According to r2SCAN, Sc₂Fe₃Ir (P6₃/mmc) has a magnetic moment of 1.06 μB/atom.

At the r2SCAN level, Sc₃SiC (Pm3̄m) shows a magnetic moment of 0.00 μB/atom.